Computed values

ThHg3 in P63/mmc, (0001) surface by r²SCAN => molecular NH3 adsorption energy (DFT, r2SCAN) -1.16 eV
cubic InOY3(100) surface in Pm-3m by r²SCAN => molecular NH3 adsorption energy (DFT, r2SCAN) -0.89 eV
Sc4AsTe3 in Cmmm, (201) surface by r²SCAN => molecular NH3 adsorption energy (DFT, r2SCAN) -1.03 eV
rhombohedral Ga4LiNi3(0001) surface in R-3m by r²SCAN => molecular NH3 adsorption energy (DFT, r2SCAN) -0.72 eV